Calculated properties

When Ti3Se3S2Te (Cm) is calculated with rev-vdW-DF2, the density of states within about 0.4 eV of the Fermi level is 0.404 states/eV per atom and the energy of mixing from Ti3S5Te and Ti3Se5Te in the P31m structure is -6.193 meV/atom.

When Ni4CuAl3 (P4/mmm) is calculated with HISS, the density of states within about 0.4 eV of the Fermi level is 0.293 states/eV per atom.

When Sn_Ga (next to 8 Ga and 1 Ge) in Ga8Ge (C2/m) (1 out of 24) is calculated with r2SCAN (remark: doubtful: it relaxed to a cell whose proportions differ from the given one's by over 8%), the substitution energy is 0.36 eV.

When neutral V_O (next to 2 Mn and 2 Nb) in Nb6Mn3O11 (P-3m1) (supercell of 40 atoms) is calculated with r2SCAN+rVV10 (remark: not the ground state), the net spin moment of the cell is 30 μB and the largest spin moment on one atom is 4.357 μB.

When the (10-10) face of NaAcPo2 (R-3m) (8.3 Å slab) is calculated with HSEsol, the calculated smallest direct gap is 1.649 eV.

When Ni_Pt (10-fold site) in MoPt2Si3 (Pmc21) (1 out of 8) is calculated with SCAN+rVV10 (remark: doubtful: it includes the strain energy of another functional's geometry), the substitution energy is 0.69 eV.

We ran PBEsol+SOC on the (100) face of NpPd2Si2 (I4/mmm) (4.0 Å slab) (remark: not the ground state) and found that its surface energy is 1.76 J/m2.

We ran LDA on the (11-20) surface of hexagonal La2O2S (P-3m1) (4.0 Å film) and found that its electron affinity is 2.13 eV.

We ran r2SCAN on Y5SiSe4 (I4/m) and found that its calculated band gap is 0.00 eV.

We ran r2SCAN+D3(BJ)-ATM on Ta substituting for Zr in SrLa2ZrO6 (R3) (1 in 4) and found that its substitution energy is 2.90 eV.

When a neutral Cs vacancy (next to 1 P) in Cs2Sr2PAs (P4mm) (24-atom cell, from the pure elements) is calculated with PBEsol, the defect formation energy is 1.92 eV.

We ran rev-vdW-DF2 on Sr8Mg (I4/mmm) (remark: doubtful: it includes the strain energy of another functional's geometry) and found that its energy of formation is 0.02 eV/atom.